IrSnCuS$_{4}$ in Imma, no. 74 (T/K = 300) was studied in r2SCAN, where its frequency below which phonons contribute 50% of κ$_{L}$ in 100 nm grains equals 61 1/cm and its frequency below which phonons contribute 90% of κ$_{L}$ in 100 nm grains equals 150 1/cm.
TiGeO4 in P21/c was studied in r2SCAN, where its average frequency weighted by the Ti partial VDOS equals 285 1/cm, its average frequency weighted by the Ge partial VDOS equals 262 1/cm and its average frequency weighted by the O partial VDOS equals 481 1/cm.